DFT results

With hybrid DFT (HSE06), we obtain for VAg<sub>3</sub>Te<sub>4</sub> (space group P-43m, #215) a calculated maximum gap around the Fermi energy of 1.410 eV and a calculated gap between the highest occupied and lowest unoccupied levels of 1.410 eV.

With DFT (r2SCAN), we obtain for S on the O site (4-fold site) in AgKCO<sub>3</sub> (space group Ibca, #73) (substituted fraction x = 1/12) a ΔE<sub>sub</sub> of 2.30 eV.